Q: What does r2SCAN+rVV10 give for Mg-doped monoclinic HfO2 (P21/c) with 3.12% of cation sites doped, charge-compensating O vacancies on 1.56% of O sites and uncompensated O vacancies on a further 3.12% (fully relaxed Hf31MgO61 supercell, one special quasi-random structure) (remark: not checked against measurements)?
A: The shortest edge of the pseudocubic cell is 5.089 Å, the middle edge of the pseudocubic cell is 5.171 Å and the longest edge of the pseudocubic cell is 5.244 Å.

Q: What does RPBE//r2SCAN+rVV10 give for the removal of one surface atom as AlF3(g) on AlN(10-10), with one OH on each top Al and one H on each top N, after adsorbing 8.6 HF per nm² (0.93 nm² cell) (remark: not checked against measurements; a rebuilt layer, which a real surface needn't reach; an upper bound; the starting surface has a lower form)?
A: The removal energy (at the easiest site found, with any ligands taken from the surface) is 2.33 eV.

Q: What does optB88-vdW//rev-vdW-DF2 give for the conversion of 3 gaseous MoI4, 13 gaseous SiCl4 and 8 gaseous H2 into solid Mo3Si, 12 gaseous SiCl3I and 16 gaseous HCl (remark: this method missed its lab check, putting depositions too far uphill)?
A: The electronic reaction energy is 7.86 eV, the reaction free energy with each gas at 1 bar (200 °C) is 4.43 eV, the reaction free energy with each gas at 1 bar (300 °C) is 3.70 eV and the reaction free energy with each gas at 1 bar (400 °C) is 2.99 eV.

Task: estimate the r2SCAN result for In on Hf's site near the interface of amorphous HfO2 on amorphous InGaZn4O7 (2.0 Å into the amorphous HfO2 from interface 2, at a site bonded to 8 O, Fermi level at the VBM of amorphous InGaZn4O7, against tetragonal In and hcp Hf) (remark: one site in one model; not checked against measurements).
Answer: formation energy (charge +1) 7.51 eV

Q: What does r2SCAN give for the 10 O atoms (those within 4 Å of the defect) at an O vacancy (charge +2; the missing O was bonded to 4 Zn; nearest metals Zn at 2.2 Å, Zn at 2.2 Å, Zn at 2.3 Å, Zn at 2.6 Å and In at 2.9 Å) in amorphous In-Zn oxide (In:Zn = 1:5) (remark: not checked against measurements; a learned potential made the glass; without the cell's charged background, about 0.2 eV higher per unit of positive charge)?
A: The mean initial-state O 1s binding-energy shift (relative to the same atoms without the defect) is 0.05 eV.

Task: estimate the r2SCAN+rVV10 result for the reaction NH3(g) → N(surface) + 3/2 H2(g) on N-adsorbed Al(100) (θ = 18.9 N/nm², initially adsorbate-free surface) (cell area 1.27 nm²) (remark: this method missed its lab check; a rebuilt layer, which a real surface needn't reach).
Answer: mean reaction energy (from zero up to this coverage) -1.45 eV

Q: What does binary-encounter-Bethe (BEB) theory on G0W0 levels//ωB97X-D3(BJ) give for gaseous WSCl3 (name: trichlorosulfidotungsten) (remark: not checked against measurements)?
A: The peak total electron-impact ionization cross section is 18.9 Å² and the electron energy at the peak of the ionization cross section is 67 eV.

Q: What does harmonic transition-state theory on r2SCAN+rVV10//rev-vdW-DF2 give for the reaction Ir(EtCp)(cod)* → Ir(cyclo[C(CHCH3)CHCHCHCH])(cod)* + H* on Ir(111) precovered with 3.7 CO per nm² (1.61 nm² cell, cod: 1,5-cyclooctadiene) (remark: the same calculation in rev-vdW-DF2 missed its lab check on clean surfaces' barriers; any barrier to entering the layer is left out; may be too fast, as any rise to the separated fragments isn't counted)?
A: The log10 of the reaction probability per collision from the gas (300 °C, if the layer doesn't block it) is 0.0.

Q: What does rev-vdW-DF2 give for SiHCl3 adsorbed on Si-terminated C54-TiSi2(111) precovered with 10.3 Cl per nm² (1.36 nm² cell) (remark: the surface itself rearranges; the layer rearranges into a lower form than its reference; the layer has a lower arrangement that the search missed; may include a further rebuilding of the surface)?
A: The longest Cl-Si bond length within the adsorbate is 2.05 Å and the Si-H bond length within the adsorbate is 1.48 Å.

Task: estimate the r2SCAN result for an H atom (of a hydroxyl; nearest O at 0.974 and 1.81 Å; its O has Zn at 1.96 Å (which has 4 O), Zn at 2.01 Å (4 O), Zn at 2.09 Å (4 O)) at an O vacancy holding two H (charge +2; as one H on metal and a hydroxyl; the missing O was bonded to 2 Ga and 1 Zn; nearest metals Ga at 1.8 Å, Zn at 2.2 Å, Ga at 2.9 Å, Zn at 3.1 Å and Ga at 3.2 Å) in gallium zinc oxide (amorphous, 1 Ga per 1 Zn) (remark: such values missed their lab check, which had only other elements; a learned potential made the glass).
Answer: quadrupole coupling C_Q of ²H 0.262 MHz and field-gradient asymmetry η 0.05

Task: estimate the ωB97M-V//ωB97X-D3(BJ) result for the gas-phase dissociation SiMe2(SMe)⁺ → SiMe2 + SMe⁺ (rearranged) (remark: not checked against measurements).
Answer: dissociation energy at 0 K 4.51 eV

Q: What does RPBE on rescaled r2SCAN geometries give for a free-standing 1.02 nm diameter [100] nanowire of triniobium aluminide (Nb3Al) (space group Pm-3n) (24 atoms per unit cell, composition Al6Nb18) (remark: this method missed its lab check on elements' work functions)?
A: The work function is 3.78 eV.

Q: What does r2SCAN ΔSCF on r2SCAN+rVV10 geometries give for a C atom (in C13H17O4Zr; bonded to H, 2 C and Zr; C-C 1.49 to 1.53 Å, C-Zr 2.30 Å) of the adsorbed product of the step O-Zr(MeCp)2(OMe)* + O3 → O-Zr(MeCp)(OMe)(MeCpO3)* (earlier: Zr(MeCp)2Me(OMe) binds at O-H and loses Me as CH4) on hydroxylated α-cristobalite SiO2(101) (single silanols, 4.9 OH/nm²) (surface coverage 0.61 nm⁻²) (remark: not checked against measurements; the product may have lower forms)?
A: The core-level C 1s binding-energy shift (relative to C bonded to H, 2 C and Zr in gaseous Zr(MeCp)2Me(OMe), a mean over 4 such atoms) is -0.08 eV, the initial-state part of the C 1s shift (relative to C bonded to H, 2 C and Zr in gaseous Zr(MeCp)2Me(OMe), a mean over 4 such atoms) is 0.54 eV and the final-state (screening) part of the C 1s shift (relative to C bonded to H, 2 C and Zr in gaseous Zr(MeCp)2Me(OMe), a mean over 4 such atoms) is -0.62 eV.

Task: estimate the rev-vdW-DF2 result for the band of the antisymmetric Si-O stretch of O bonded to Ga and Si (mixed with the Ga-O stretch of O bonded to Ga and Si; one mode per cell) at the reacting site after the step O-H* + O-SiH2(NEt2)* → (O)2SiH2* + HNEt2 (earlier: SiH2(NEt2)2 binds at O-H and loses NEt2 as HNEt2) on amorphous InGaZnO4 with 6.9 OH per nm² (1.2 nm² cell) (remark: such values missed their lab check in r2SCAN+rVV10; one small patch, and a learned potential made the glass; the product may have lower forms).
Answer: harmonic wavenumber 939 cm-1

Task: estimate the rev-vdW-DF2 result for a CH3NCH2 adsorbate on Al-terminated Al3Ta(110) bearing 8.6 O atoms nm⁻² (A = 1.4 nm²) (remark: the surface itself rearranges; the layer has a lower arrangement that the search missed; the search may have missed a lower arrangement of the layer).
Answer: net Bader charge on the adsorbate -1.54 e, work function change on adsorption -0.54 eV and highest harmonic wavenumber of the adsorbate 2988 cm-1

Task: estimate the r2SCAN-D4//ωB97X-D3(BJ) result for an intermediate of the gas-phase silylation Hf(N(CH3)2)4 + SiH2Cl2 → Hf(N(CH3)2)3(SiHCl2) + HN(CH3)2 (singlet electronic state, Hf still bonded to N and H newly bonded to N, no other reacting bonds present) (remark: not checked against measurements).
Answer: enthalpy at 298 K relative to the separated reactants 12.9 kJ/mol

Q: What does PBEsol give for a 5-atom Mn cluster on β-Si3N4(10-10) with 4.5 NH2 and 4.5 NH per nm² (lowest form found, unreacted with the surface) (remark: the same calculation in r2SCAN+rVV10 missed its lab check)?
A: The binding energy per atom against isolated adatoms (positive if bound) is 1.36 eV, the binding energy per atom against free atoms (positive if bound) is 2.04 eV and the energy to split into adsorbed clusters of 3 and 2 atoms is 2.79 eV.

Task: estimate the PBEsol ΔSCF on r2SCAN+rVV10 geometries result for an O atom (in C4H10AlO4; bonded to O and Al) of the adsorbed product of the step O-AlMe(OiPr)* + O3 → O-Al(OiPr)(OOOMe)* (earlier: AlMe2(OiPr) monomer binds at O-H and loses Me as CH4) on hydroxylated α-Al2O3 (0001) facet with bridge-bonded OH at a surface concentration of 15.3/nm² (surface coverage 0.73 nm⁻²) (remark: its lab check passed, but had no case like this; the product may have lower forms).
Answer: core-level O 1s binding energy (from the vacuum level of the adsorbate-free surface, calibrated to one measured line) 536.34 eV and core-level O 1s binding-energy shift (relative to the substrate's own line) 2.00 eV

Q: What does r2SCAN give for O trapped at a vacancy of N in Ta5N6 (space group P63/mcm) (O with 5 Ta and 1 N neighbors) (remark: the real crystal is probably full of vacancies, unlike this ideal one)?
A: The vibrational energy ħω of O in the fixed host (lowest of three modes) is 46 meV, the vibrational energy ħω of O in the fixed host (middle of three modes) is 52 meV and the vibrational energy ħω of O in the fixed host (highest of three modes) is 56 meV.

Task: estimate the ωB97X-D3(BJ) result for gaseous TiCp(OH)Cl2.
Answer: dipole moment 3.13 D

Task: estimate the r2SCAN result for polar orthorhombic (Pca21) HfO2 with Mg on 6.25% of the cation sites and compensating vacancies on 3.12% of the O sites (clamped to the polar phase's (111) plane at 0% biaxial strain, in its own lowest orientation, one quasi-random Hf30Mg2O62 cell) (remark: not checked against measurements).
Answer: shortest edge of the pseudocubic cell 5.040 Å, middle edge of the pseudocubic cell 5.061 Å and longest edge of the pseudocubic cell 5.231 Å

Q: What does HSE06 on r2SCAN+rVV10 geometries give for polar orthorhombic (Pca21) HfO2 with Nd on 6.25% of the cation sites and compensating vacancies on 1.56% of the O sites ((001) growth plane, 0% biaxial strain, disorder represented by a single quasi-random Hf30Nd2O63 supercell) (remark: not checked against measurements; 4f levels left out)?
A: The computed band gap (counting any defect levels) is 4.94 eV.

Task: estimate the HSE06 result for the Si-C pair (Si_B–C_As) in cubic boron monoarsenide (lowest formation energy configuration for each q) (remark: not checked against measurements).
Answer: change in formation energy at a hydrostatic volume change of -1.5% (charge 0) -68 meV, change in formation energy at a hydrostatic volume change of +1.5% (charge 0) 65 meV, change in formation energy at -2% biaxial strain in the (001) plane in the most favourable orientation (charge 0) -146 meV, change in formation energy at +2% biaxial strain in the (001) plane in the most favourable orientation (charge 0) 125 meV, change in formation energy at -1% strain under uniaxial stress along [110] in the most favourable orientation (charge 0) -40 meV and change in formation energy at +1% strain under uniaxial stress along [110] in the most favourable orientation (charge 0) 26 meV

Task: estimate the RPBE on PBEsol geometries result for Si on Pt's site at the 1/2⟨110⟩ 60° dislocation in platinum (Pt) (space group Fm-3m) (dislocation with b = 1/2⟨110⟩ lying along ⟨110⟩ in the (111) slip plane, defect–image distance 8.3 Å along the line) (remark: the same calculation in r2SCAN missed its lab check in other metals).
Answer: binding energy to the dislocation (positive if they attract) 0.94 eV

Q: What does r2SCAN give for In-doped wurtzite CdS (P6₃mc) with 6.25% of the Cd sites replaced by In (1.2×10²¹ cm⁻³) (regular array of uncharged dopant atoms, r2SCAN+rVV10-optimized cell of the undoped host, spin-orbit effects omitted) (remark: not checked against measurements; the Fermi level is uncertain)?
A: The Fermi level above the conduction band edge is 1.251 eV.

Task: estimate the transition-state theory on RPBE//r2SCAN+rVV10 result for the reaction AlCl3 → AlCl2* + Cl* (dissociative adsorption) on bare Si(100), with buckled dimers (p(2×2)) (1.18 nm² cell) (remark: r2SCAN+rVV10 missed its lab check on barriers; a lower path may exist; the saddle may be that of another motion).
Answer: log10 of the rate constant of crossing the barrier in s⁻¹ (from the adsorbed state, 100 °C) 6.9, log10 of the rate constant of crossing the barrier in s⁻¹ (from the adsorbed state, 200 °C) 8.1, log10 of the rate constant of crossing the barrier in s⁻¹ (from the adsorbed state, 300 °C) 8.9 and log10 of the rate constant of crossing the barrier in s⁻¹ (from the adsorbed state, 400 °C) 9.5

Task: estimate the r2SCAN on HSE06 geometries result for the Y-N pair (Y_Zr–N_O) in m-zirconium(IV) oxide (charge +3, spin 1/2, on the O site with 3 Zr at a mean 2.09 Å, about C1 symmetry, nucleus: Zr with 7 O at 2.02 to 2.31 Å and 1 N at 2.62 Å, 2.62 Å from the atom with the most spin).
Answer: quadrupole coupling eQVzz/h of ⁹¹Zr 49.4 MHz and net spin on the atom (in its Voronoi cell) 0.001 electrons

Q: What does HSE06 give for the Cu-Lu pair (Cu_i–Lu_Hf) in m-hafnium(IV) oxide (charge -1, spin 1/2, about C1 symmetry, nucleus: O with 1 Cu at 1.96 Å, 2 Hf at 2.07 to 2.11 Å and 1 Lu at 2.22 Å, 1.96 Å from the atom with the most spin) (remark: this charge is never the stable one)?
A: The net p spin on the atom (in its PAW sphere) is 0.056 electrons.

Task: estimate the PBEsol ΔSCF on r2SCAN+rVV10 geometries result for a surface O atom (bonded to Ga, and to Hf of the adsorbate; 1.1 Å above the adsorbate-free surface's top heavy atom) beside reacted HfCl4 (split into Cl3Hf (on Ga and O) and Cl (on Ga)) on clean β-Ga2O3(010) slab (surface coverage 0.73 nm⁻²) (remark: its lab check passed, but had no case like this; the surface is metastable, as it has a lower form; other products may be lower).
Answer: core-level O 1s binding energy (from the vacuum level of the adsorbate-free surface, calibrated to one measured line) 535.75 eV and core-level O 1s binding-energy shift (relative to the substrate's own line) -0.67 eV

Q: What does HSE06 on r2SCAN+rVV10 geometries give for Mg-Ti co-doped h-BN-like AlN (8.33% Mg, 8.33% Ti of cation sites), constrained to be planar (epitaxially strained to the (0001) plane of the wurtzite phase at +3% biaxial strain, single Al40Mg4Ti4N48 SQS) (remark: not checked against measurements)?
A: The highest filled level relative to the wurtzite film's (aligned at the anions) is 0.77 eV and the lowest empty level relative to the wurtzite film's (aligned at the anions) is 0.03 eV.

Q: What does r2SCAN ΔSCF on HSE06 geometries give for an Al atom (bonded to 3 O at 1.71 to 1.78 Å and 1 N at 1.89 Å; bonded to the added N; 0.5 Å into the amorphous Al2O3 from the interface) at an O vacancy with added N (charge +1; 0.1 Å into the amorphous In3GaZn2O8 from the interface) in a stack of amorphous Al2O3 film on amorphous In3GaZn2O8 (remark: atoms' shifts narrowly missed their lab check; one small model of the interface; the frozen core made Al's shifts 12% off in test molecules)?
A: The core-level Al 2p binding-energy shift (relative to the mean line inside the amorphous Al2O3 without the defect) is 0.28 eV.

Q: What does ωB97M-V/SMD//B3LYP-D4 give for the fourth transition state in the aqueous cleavage of the Hf-O bond of Hf(OH)3-OHf(OH)3 (a cluster model of HfO2) by H2O2 (keeping its O-O bond) (3 further explicit waters, etchant at 1 mol/L, a path on which the metal first binds the new group; at this point: Hf-O breaks)?
A: The Hf-O Wiberg bond order (bond to the leaving group) is 0.06, the intrinsic atomic orbital charge on the central Hf is 1.73 e and the intrinsic atomic orbital charge on the leaving O is -0.82 e.